Computed values

compound; symmetry; method; result
ScSbSeTe2; No. 12; HSE06+D3(BJ); CBM effective mass 0.46 m0
LaYS3; Cmcm; PBEsol; volume per atom 24 Å³/atom